compound	space group	method	result
Co6NiP4	P-6m2	r²SCAN	mean Co Bader volume 9.5 Å³; mean Ni Bader volume 10.8 Å³; mean P Bader volume 12.5 Å³
YBiSe$_3$	P2$_1$/m	r2SCAN+rVV10	mean Y Bader volume 15.2 Å³; mean Bi Bader volume 24.3 Å³; mean Se Bader volume 36.6 Å³
AgZn$_4$Al	F$\bar{4}$3m	r²SCAN	mean Ag Bader volume 18.8 Å³; mean Zn Bader volume 14.3 Å³; mean Al Bader volume 14.9 Å³
CaCo$_4$P$_2$	P4$_2$/mnm	r²SCAN	mean Ca Bader volume 11.3 Å³; mean Co Bader volume 11.3 Å³; mean P Bader volume 16.1 Å³
Sr$_3$Cu$_4$Zn$_7$	C2/m	r²SCAN	mean Sr Bader volume 20.5 Å³; mean Cu Bader volume 19.2 Å³; mean Zn Bader volume 19.7 Å³
LuAsP$_4$	P2$_1$/m	r²SCAN	mean Lu Bader volume 15.4 Å³; mean As Bader volume 24.4 Å³; mean P Bader volume 20.5 Å³
KInGe$_2$Cl$_8$	P$\bar{1}$	r2SCAN+rVV10	mean K Bader volume 21.3 Å³; mean In Bader volume 13.8 Å³; mean Ge Bader volume 21.0 Å³; mean Cl Bader volume 30.8 Å³
La2Cu3GaSn4	P-4m2	r²SCAN	mean La Bader volume 23.9 Å³; mean Cu Bader volume 17.2 Å³; mean Ga Bader volume 19.4 Å³; mean Sn Bader volume 25.6 Å³